Computed values

At the ωB97X-D3(BJ) level, gaseous CoCp(CO)(SMe2) (name: carbonyl(cyclopentadienyl)(dimethyl sulfide)cobalt) (remark: a ground state's spin is unsure) shows a distance from the Co centre to the nearest ligand C atom of 1.725 angstrom, a maximum centre-to-ligand Co–C distance of 2.108 angstrom, a Co–S interatomic distance of 2.160 angstrom, an angle between the Co–C bond and the Co–Cp centroid vector of 137 deg, a C–Co–S interatomic angle of 94 deg and a ∠Cp–Co–S of 129 deg.